Calculated properties

formula	space group	method	volume [Å³/atom]
CGeSi	Imma, No. 74	PET-OMat-S (machine-learned potential)	15.0
HfSi3C2Ge2	P3m1	DFT (LDA)	14.8